Simulation summary

Formula & Space group & Case & Functional & Distance from the Mn atom to its nearest neighbour, O (charge -5) [Å] & Displacement of the Mn atom from the lattice site (charge -5) [Å] \\
\hline
WO3 & P21/c & Mn on W's site & HSE06 & 1.80 & 0.11 \\